Computed values

Within transition-state theory on rev-vdW-DF2//r2SCAN+rVV10, the reaction RuCp2 → C10H9Ru* + H* (by C-H scission, with the H going to the surface's N; RuCp2 = bis(cyclopentadienyl)ruthenium) on TiN (100), bare (1.16 nm² surface unit cell, gas-phase pressure of 10 Pa) (remark: this method missed its lab check on sticking probabilities; the product can fall back, so it assumes a further step that takes 1 s; with estimated vibrations) is found to have a base-10 logarithm of the per-site net rate in s⁻¹ at 150 °C, assuming no competing reactions of -13.5, a base-10 logarithm of the per-site net rate in s⁻¹ at 250 °C, assuming no competing reactions of -13.3, a base-10 logarithm of the per-site net rate in s⁻¹ at 350 °C, assuming no competing reactions of -13.1 and a base-10 logarithm of the per-site net rate in s⁻¹ at 450 °C, assuming no competing reactions of -12.9.
Aniline adsorbed on Cu2O(100) with 5.6 bridging OH per 100 Å² (model for the native oxide on copper) (simulation cell cross-section 1.43 nm²) was studied in transition-state theory on optB88-vdW//r2SCAN+rVV10 (remark: not checked against measurements), where its activation energy for molecular desorption from the Arrhenius equation at 250 °C equals 0.80 eV, its log10 of the rate constant for non-dissociative desorption in s⁻¹ at 150 °C equals 7.9, its log10 of the rate constant for non-dissociative desorption in s⁻¹ at 250 °C equals 9.7, its log10 of the rate constant for non-dissociative desorption in s⁻¹ at 350 °C equals 10.9 and its log10 of the rate constant for non-dissociative desorption in s⁻¹ at 450 °C equals 11.8.
Within rev-vdW-DF2, atomic H adsorbed on bare C54-TiSi2(001) (surface coverage 0.64 /nm²) (remark: the thin slab distorts; the surface is metastable, as it has a lower form) is found to have a shortest bond length between an H atom of the adsorbate and an Ti atom of the surface of 1.99 Å.
Within RPBE//rev-vdW-DF2, Ru(PF3)4 adsorbed on Ru(0001) precovered with 3.8 N per nm² (1.59 nm² cell) (remark: the same calculation in rev-vdW-DF2 missed its lab check on clean surfaces; an adsorbed state may be short-lived) is found to have a ΔE_f [Ru(s), HF(g), PH3(g), H2(g) reference] of -4.54 eV and a change in adsorption energy relative to the clean surface (positive = weaker binding) of 0.63 eV.
Within DD-r2SCAN, a Hg_Mg center in periclase (MgO) (ground-state structure at each charge state q) (remark: not checked against measurements) is found to have a defect relaxation volume for q = 0 of 12.0 Å3, a biaxial strain coefficient of the formation energy, (001) plane, tensile strain positive, charge state q = 0 of -189 meV/% and a dE_f/dε (uniaxial stress ∥ [110], tensile ε > 0, q = 0) of -89 meV/%.
one Zn atom on free-standing monolayer 1H-MoS2 with a 21.8° tilt boundary of pentagons and heptagons, with S-S bonds was studied in r2SCAN+rVV10 (remark: not checked against measurements; the saddle is unconfirmed; a trap on the path costs more to leave), where its cross-layer diffusion barrier starting at the landing site equals 0.16 eV.
Mo(110) with one Mo atom 2.1 Å below the surface replaced by Ag was studied in r2SCAN+rVV10 on rescaled rev-vdW-DF2 geometries (remark: the same calculation in rev-vdW-DF2 missed its lab check on pure metals), where its reaction energy ΔE for host + Ag(s) → Ag-substituted host + Mo(s) equals 2.09 eV and its energy of segregation from the corresponding site 4.4 Å deep to this site (negative if favorable) equals 0.09 eV.
Within r2SCAN ΔSCF, an O atom (neighbours Ga at 1.87 Å (which has 4 O), Zn at 1.91 Å (3 O), Zn at 2.07 Å (4 O), Zn at 2.10 Å (4 O); 2.84 Å from the defect) at an O vacancy (charge +2; the missing O was bonded to 4 Zn; nearest metals Zn at 1.9 Å, Zn at 2.4 Å, Zn at 2.7 Å, Zn at 2.8 Å and Ga at 3.1 Å) in amorphous Ga-Zn oxide (Ga:Zn = 1:5) (remark: not checked against measurements; a learned potential made the glass; includes a lasting rearrangement of the glass; without the cell's charged background, about 0.2 eV higher per unit of positive charge) is found to have a ΔBE(O 1s) relative to the O mean in the defect-free film of 0.51 eV.